| compound | symmetry | case | functional | result | experimental value |
|---|---|---|---|---|---|
| MgBi2S6 | C2/m | - | DFT (PBEsol) | density 4.869 g/cm³; mean distance to the nearest neighbour 2.311 Å; lattice constant a 13.17 Å; lattice constant b 3.947 Å; lattice constant c 8.365 Å; β of the conventional cell 95.52 ° | - |
| triclinic BaSrAgAuO4 | No. 2 | - | r2SCAN meta-GGA | density 7.357 g/cm³; mean distance to the nearest neighbour 2.170 Å; lattice constant a 3.701 Å; lattice constant b 6.080 Å; lattice constant c 6.280 Å; mean distance from Sr to its 6 nearest neighbours 2.563 Å | - |
| trigonal LaYCu2S4 | No. 164 | - | r2SCAN meta-GGA | density 3.642 g/cm³; mean distance to the nearest neighbour 2.291 Å; lattice constant a 4.252 Å; lattice constant c 14.07 Å; mean distance from the S site to its first shell of neighbours 2.113 Å | - |
| trigonal LaMgAg2In2 | No. 164 | - | r2SCAN meta-GGA | density 7.060 g/cm³; mean distance to the nearest neighbour 2.902 Å; lattice constant a 4.715 Å; lattice constant c 7.436 Å; mean distance from the La site to its 14 nearest neighbours 3.543 Å | - |
| Ba4BiAsO8 | Cmmm | - | r2SCAN meta-GGA | density 6.811 g/cm³; mean distance to the nearest neighbour 2.197 Å; lattice constant a 5.858 Å; lattice constant b 13.50 Å; lattice constant c 5.925 Å; mean distance from the As site to its 6 nearest neighbours 1.874 Å | - |
| tetragonal SrMg2PtPb | No. 107 | - | r2SCAN meta-GGA | density 7.075 g/cm³; mean distance to the nearest neighbour 2.854 Å | - |
| orthorhombic Sr2C3 | No. 58 | - | r2SCAN meta-GGA | density 3.484 g/cm³; mean distance to the nearest neighbour 1.861 Å; lattice constant a 5.859 Å; lattice constant b 7.225 Å; lattice constant c 4.758 Å; mean distance from the Sr site to its 5 nearest neighbours 2.718 Å | - |
| monoclinic YLuF2Cl4 | No. 5 | - | r2SCAN meta-GGA | density 4.599 g/cm³; mean distance to the nearest neighbour 2.441 Å; lattice constant a 8.806 Å; lattice constant b 5.738 Å; lattice constant c 6.730 Å; β of the conventional cell 109.6 ° | - |
| tetragonal HfZr5As8 | No. 82 | - | r2SCAN meta-GGA | density 7.556 g/cm³; mean distance to the nearest neighbour 2.775 Å; lattice constant a 8.154 Å; lattice constant c 8.158 Å; mean distance from Hf to its 8 nearest neighbours 2.810 Å; mean distance from Zr to its 8 nearest neighbours 2.826 Å | - |
| tetragonal Ca2ZrTiN4 | No. 99 | - | r2SCAN meta-GGA | density 3.890 g/cm³; mean distance to the nearest neighbour 2.059 Å; lattice constant a 3.859 Å; lattice constant c 7.888 Å; mean distance from the Ca site to its first shell of neighbours 2.954 Å | - |
| trigonal silver dicyanamide | No. 152 | uniaxial strain ε = +2% along [1-100] | r2SCAN meta-GGA | density 3.342 g/cm³; mean distance to the nearest neighbour 1.334 Å; shortest distance from N to its first shell of neighbours 1.167 Å; longest distance from N to its first shell of neighbours 1.283 Å; mean transverse strain -0.642 % | - |
| hexagonal PtZn2Ge | No. 194 | - | r2SCAN meta-GGA | density 10.42 g/cm³; mean distance to the nearest neighbour 2.541 Å; lattice constant a 4.292 Å; lattice constant c 7.960 Å; mean distance from the Ge site to its 3 nearest neighbours 2.478 Å | - |
| orthorhombic LiMg2Hf3Ir6 | No. 71 | - | r2SCAN meta-GGA | density 15.38 g/cm³; mean distance to the nearest neighbour 2.719 Å; lattice constant a 4.462 Å; lattice constant b 6.309 Å; lattice constant c 13.37 Å; mean distance from the Li site to its 14 nearest neighbours 2.904 Å | - |
| TaW2CN2 | Amm2 | - | r2SCAN meta-GGA | density 15.54 g/cm³; mean distance to the nearest neighbour 2.186 Å; lattice constant a 2.859 Å; lattice constant b 2.917 Å; lattice constant c 15.08 Å; mean distance from the Ta site to its 6 nearest neighbours 2.235 Å | - |
| trigonal cadmium bromide | No. 156 | - | r2SCAN+D3(BJ) | density 5.202 g/cm³; mean distance to the nearest neighbour 2.784 Å; lattice constant a 3.989 Å; lattice constant c 18.92 Å; mean distance from the Br site to its 3 nearest neighbours 2.784 Å | CdBr2 (C19, R-3m): density = 5.192 g/cm³ |
| orthorhombic Ga4AlAs2Bi3 | No. 44 | - | r2SCAN meta-GGA | density 6.415 g/cm³; mean distance to the nearest neighbour 2.554 Å; lattice constant a 4.297 Å; lattice constant b 21.44 Å; lattice constant c 6.083 Å; mean distance from the Bi site to its 4 nearest neighbours 2.723 Å | - |
| monoclinic CsRbAl2S4 | No. 5 | - | r2SCAN meta-GGA | density 2.766 g/cm³; mean distance to the nearest neighbour 2.595 Å; lattice constant a 7.469 Å; lattice constant b 12.11 Å; lattice constant c 5.766 Å; β of the conventional cell 112.7 ° | - |
| orthorhombic GeHfO4 | No. 65 | - | r2SCAN meta-GGA | density 8.001 g/cm³; mean distance to the nearest neighbour 1.932 Å; lattice constant a 6.487 Å; lattice constant b 6.624 Å; lattice constant c 3.044 Å; mean distance from the Hf site to its 6 nearest neighbours 2.058 Å | - |
| CsCl-type potassium hydride | - | biaxial ε∥ = +2.4%, (001) plane | r2SCAN meta-GGA | density 1.660 g/cm³; strain normal to the (001) plane 0.376 % | unstrained KH (rock salt, Fm-3m): density = 1.43 g/cm³ (X-ray density) |
| cubic Cs2KAlCl6 | No. 225 | - | r2SCAN meta-GGA | density 2.999 g/cm³; mean distance to the nearest neighbour 2.690 Å; lattice constant a 10.64 Å; mean distance from the Al site to its 6 nearest neighbours 2.337 Å | - |
| Mo | Fd-3m | - | r2SCAN meta-GGA | density 9.821 g/cm³; mean distance to the nearest neighbour 2.730 Å; lattice constant a 7.302 Å; mean distance from the Mo site to its first shell of neighbours 2.856 Å | Mo (phase not stated): density = 10260 kg/m³, or 10.26 g/cm³ (100 K) |
| tetragonal PbInN | No. 129 | - | r2SCAN meta-GGA | density 9.048 g/cm³; mean distance to the nearest neighbour 2.174 Å; lattice constant a 3.934 Å; lattice constant c 7.971 Å; mean distance from the Pb site to its 5 nearest neighbours 2.689 Å | - |
| ZrSiO4 | I-4m2 | - | r2SCAN meta-GGA | density 4.447 g/cm³; mean distance to the nearest neighbour 1.828 Å; lattice constant a 3.723 Å; lattice constant c 9.876 Å; mean distance from the Si site to its 6 nearest neighbours 1.833 Å | ZrSiO4 (zircon, I41/amd): density = 4.669 g/cm³ (at STP) |
| monoclinic NaInZrSe3 | No. 11 | - | r2SCAN meta-GGA | density 5.005 g/cm³; mean distance to the nearest neighbour 2.767 Å; lattice constant a 7.926 Å; lattice constant b 3.920 Å; lattice constant c 9.995 Å; β of the conventional cell 95.39 ° | - |